| crystal | symmetry | system | functional | remark | calculated direct gap Eg,dir [eV] | experimental value |
|---|---|---|---|---|---|---|
| In2Ga3AlSb6 | P3m1, trigonal | - | PBE0 | doubtful: the step to a band edge, which was taken from another method's bands, may not hold here | 0.901 | - |
| Al2NP | P3m1, trigonal | - | HSE06 hybrid DFT | - | 0.352 | - |
| 4H-SiC | - | starting from P63mc structure 1 | DFT (PBE) | - | 3.340 | SiC (cubic, F-43m): smallest direct gap = 6.0 eV (300 K) |
| NbFeBi | F-43m | on the lattice of NbFeSb | WC | - | 1.422 | - |
| tetragonal BaTiO3 | P4mm | at 2 GPa | HSE06 hybrid DFT | - | 3.578 | BaTiO3 (P4mm) at ambient pressure: smallest direct gap = 3.05 eV (298 K, optical absorption) |
| 2H-SiGe | - | biaxial ε∥ = -0.8%, (0001) plane | DFT (PBEsol) | - | 0.546 | - |
| InGaAl6N8 | Pm, monoclinic | -1.2% [010] uniaxial strain | DFT (PBEsol) | - | 2.387 | - |
| CO2 | P6222, hexagonal | P = 6 GPa | DFT (PBEsol) | - | 6.532 | - |